Crystal & Symmetry & System & Theory & Remark & Calculated energy gap [eV] \\
\hline
CsRbLiInH₆ & P3m1 & (0001)-plane biaxial strain: -1.6% & HISS+SOC & - & 3.05 \\
Fe₂CoPtNi₂ & P4mm & - & PBEsol+DMFT & - & 0.00 \\
Pb2Cd2SSe3 & Pm & +2.4% shear strain between [001] and [010] & rev-vdW-DF2 & - & 0.46 \\
CdPb₃Se₃Te & R3m & - & PBEsol+U & - & 0.84 \\
GaAlN2 & P4/nmm & - & TASK & - & 3.54 \\
BeZnSeTe & Pmm2 & - & r²SCAN & - & 1.92 \\
CaAg₂Sn₃ & P6/mmm & - & HSE06 & - & 0.00 \\
macedonite (PbTiO₃) & - & +4.5% (110) biaxial strain, out-of-plane dimension fixed & HSE06 & doubtful: it relaxed to a cell whose proportions differ from the given one's by over 8% & 3.27 \\
Rb₃CuI₂ & Immm & (001)-plane biaxial strain: +1% & HSE06 & - & 2.67 \\
ScInAlN₃ & P-3m1 & - & LDA & - & 0.86 \\
NaOsF₆ & R-3m & - & PBEsol & - & 1.11 \\
BaMg₃ & Pmmm & - & HSE06 & - & 0.00 \\